DFT results

gallium zinc oxide (amorphous, 1 Ga per 5 Zn), Zn atom (bonded to 4 O; 2.46 Å from the defect) at an O vacancy holding two H (charge +2; as one H on metal and a hydroxyl; the missing O was bonded to 1 Ga and 3 Zn; nearest metals Ga at 1.8 Å, Zn at 1.9 Å, Zn at 2.5 Å, Ga at 3.2 Å and Zn at 3.2 Å) | HSE06 on r2SCAN geometries (remark: such values missed their lab check; a learned potential made the glass) | ⁶⁷Zn NMR quadrupolar coupling parameter C_Q -28.8 MHz
gallium zinc oxide (amorphous, 1 Ga per 1 Zn), Zn atom (bonded to 4 O; 2.28 Å from the defect) at an O vacancy holding two H (charge +2; as one H on metal and a hydroxyl; the missing O was bonded to 2 Ga and 1 Zn; nearest metals Ga at 1.7 Å, Ga at 1.9 Å, Zn at 2.3 Å, Zn at 2.7 Å and Ga at 3.4 Å) | LAK on r2SCAN geometries (remark: such values missed their lab check; a learned potential made the glass) | ⁶⁷Zn NMR quadrupolar coupling parameter C_Q 30.4 MHz
In-Ga-Zn oxide (amorphous, 2:1:1 metal atomic ratio), Zn atom (bonded to 4 O; 3.48 Å from the defect) at an O vacancy (charge +2; the missing O was bonded to 2 In, 1 Ga and 1 Zn; nearest metals In at 2.1 Å, Ga at 2.4 Å, In at 2.7 Å, Zn at 2.7 Å and In at 3.5 Å) | r²SCAN (remark: such values missed their lab check; a learned potential made the glass) | ⁶⁷Zn NMR quadrupolar coupling parameter C_Q -19.0 MHz | asymmetry parameter η of the electric field gradient tensor 0.79
In-Ga-Zn oxide (amorphous, 2:1:3 metal atomic ratio), Zn atom (bonded to 4 O; 3.66 Å from the defect) at an O vacancy (charge +2; the missing O was bonded to 1 In, 1 Ga and 2 Zn; nearest metals Zn at 2.1 Å, Zn at 2.3 Å, In at 2.4 Å, Ga at 2.4 Å and Zn at 3.3 Å) | r²SCAN (remark: such values missed their lab check; a learned potential made the glass) | ⁶⁷Zn NMR quadrupolar coupling parameter C_Q 15.9 MHz | asymmetry parameter η of the electric field gradient tensor 0.80
In-Ga-Zn oxide (amorphous, 1:2:1 metal atomic ratio), Zn atom (bonded to 4 O; 3.88 Å from the defect) at interstitial H (charge +1; as a hydroxyl; nearest metals Zn at 2.2 Å, Zn at 2.6 Å, Ga at 2.7 Å, Ga at 2.8 Å and In at 2.9 Å) | LAK on r2SCAN geometries (remark: such values missed their lab check; a learned potential made the glass) | ⁶⁷Zn NMR quadrupolar coupling parameter C_Q 17.7 MHz
amorphous Ga-Zn oxide (Ga:Zn = 1:2), Zn atom (bonded to 4 O at 1.86 to 2.12 Å), defect-free, quenched sample 6 | LAK on r2SCAN geometries (remark: such values missed their lab check; a learned potential made the glass) | ⁶⁷Zn NMR quadrupolar coupling parameter C_Q -35.7 MHz
indium zinc oxide (amorphous, 1 In per 3 Zn), Zn atom (bonded to 5 O; 3.00 Å from the defect) at an O vacancy holding one H (charge +1; as H on metal; the missing O was bonded to 1 In and 3 Zn; nearest metals In at 1.8 Å, Zn at 2.1 Å, Zn at 2.2 Å, Zn at 2.2 Å and In at 3.3 Å) | r²SCAN (remark: such values missed their lab check; a learned potential made the glass) | ⁶⁷Zn NMR quadrupolar coupling parameter C_Q -14.9 MHz | asymmetry parameter η of the electric field gradient tensor 0.65
In-Ga-Zn oxide (amorphous, 1:1:4 metal atomic ratio), Zn atom (bonded to 4 O; 3.15 Å from the defect) at an O vacancy (charge 0; the missing O was bonded to 1 Ga and 2 Zn; nearest metals Ga at 1.5 Å, Zn at 1.7 Å, Zn at 2.2 Å, Zn at 3.1 Å and Zn at 3.2 Å) | LAK on r2SCAN geometries (remark: such values missed their lab check; a learned potential made the glass) | ⁶⁷Zn NMR quadrupolar coupling parameter C_Q 45.5 MHz
indium zinc oxide (amorphous, 1 In per 5 Zn), Zn atom (bonded to 5 O; to 4 O without the defect; 2.71 Å from the defect) at interstitial H (charge -1; as a hydroxyl; nearest metals Zn at 2.4 Å, Zn at 2.5 Å, Zn at 2.7 Å, Zn at 2.8 Å and In at 2.8 Å) | r²SCAN (remark: such values missed their lab check; a learned potential made the glass; it may ionize in a larger cell; metals trap two of the electrons, and in HSE06 such forms are almost never as stable as charge +1; includes a lasting rearrangement of the glass) | ⁶⁷Zn NMR quadrupolar coupling parameter C_Q 11.3 MHz | asymmetry parameter η of the electric field gradient tensor 0.83
In-Ga-Zn oxide (amorphous, 5:1:3 metal atomic ratio), Zn atom (neighbours O at 1.96, 1.97 and 2.01 Å; H at 1.66 Å; nearest metal Zn at 2.75 Å; 1.66 Å from the defect) at an O vacancy holding one H (charge -1; as H on metal; the missing O was bonded to 2 In and 2 Zn; nearest metals Zn at 1.7 Å, Zn at 2.0 Å, In at 2.3 Å, In at 2.4 Å and Ga at 3.5 Å) | r²SCAN (remark: such values missed their lab check; a learned potential made the glass; it may ionize in a larger cell; metals trap two of the electrons, and in HSE06 such forms are almost never as stable as charge +1) | ⁶⁷Zn NMR quadrupolar coupling parameter C_Q 9.2 MHz | asymmetry parameter η of the electric field gradient tensor 0.08
amorphous In-Zn oxide (In:Zn = 1:1), Zn atom (bonded to 4 O; 3.96 Å from the defect) at interstitial H (charge +1; as a hydroxyl; nearest metals Zn at 2.5 Å, Zn at 2.5 Å, In at 2.6 Å, Zn at 2.9 Å and Zn at 2.9 Å) | r²SCAN (remark: such values missed their lab check; a learned potential made the glass) | ⁶⁷Zn NMR quadrupolar coupling parameter C_Q -26.2 MHz | asymmetry parameter η of the electric field gradient tensor 0.55
indium zinc oxide (amorphous, 1 In per 2 Zn), Zn atom (bonded to 5 O; to 4 O without the defect; 2.68 Å from the defect) at an O vacancy (charge +2; the missing O was bonded to 2 In and 2 Zn; nearest metals Zn at 2.2 Å, In at 2.5 Å, In at 2.6 Å, Zn at 2.7 Å and Zn at 3.1 Å) | LAK on r2SCAN geometries (remark: such values missed their lab check; a learned potential made the glass) | ⁶⁷Zn NMR quadrupolar coupling parameter C_Q -22.7 MHz
In-Ga-Zn oxide (amorphous, 1:3:6 metal atomic ratio), Zn atom (bonded to 5 O; 3.44 Å from the defect) at interstitial H (charge -1; as H on metal; nearest metals Zn at 1.6 Å, In at 2.2 Å, Zn at 2.6 Å, Ga at 2.7 Å and Ga at 3.1 Å) | LAK on r2SCAN geometries (remark: such values missed their lab check; a learned potential made the glass; usually not the lowest form at this charge; includes a lasting rearrangement of the glass) | ⁶⁷Zn NMR quadrupolar coupling parameter C_Q 12.8 MHz
amorphous Ga-Zn oxide (Ga:Zn = 2:1), Zn atom (bonded to 4 O at 1.90 to 2.12 Å), defect-free, quenched sample 3 | LAK on r2SCAN geometries (remark: such values missed their lab check; a learned potential made the glass) | ⁶⁷Zn NMR quadrupolar coupling parameter C_Q 30.5 MHz
In-Ga-Zn oxide (amorphous, 2:3:1 metal atomic ratio), Zn atom (bonded to 4 O; 2.24 Å from the defect) at an O vacancy (charge +2; the missing O was bonded to 1 In, 2 Ga and 1 Zn; nearest metals Zn at 2.2 Å, Ga at 2.3 Å, Ga at 2.3 Å, In at 2.5 Å and Ga at 3.3 Å) | LAK on r2SCAN geometries (remark: such values missed their lab check; a learned potential made the glass; includes a lasting rearrangement of the glass) | ⁶⁷Zn NMR quadrupolar coupling parameter C_Q 25.4 MHz
amorphous InGaZnO4 of low density (5.53 g/cm³), Zn atom (bonded to 4 O; 3.72 Å from the defect) at an O vacancy holding one H (charge -1; as H on metal; the missing O was bonded to 3 In and 1 Zn; nearest metals Zn at 2.1 Å, In at 2.3 Å, In at 2.5 Å, In at 2.5 Å and In at 2.8 Å) | r²SCAN (remark: such values missed their lab check; a learned potential made the glass; it may ionize in a larger cell; metals trap two of the electrons, and in HSE06 such forms are almost never as stable as charge +1) | ⁶⁷Zn NMR quadrupolar coupling parameter C_Q -28.0 MHz | asymmetry parameter η of the electric field gradient tensor 0.79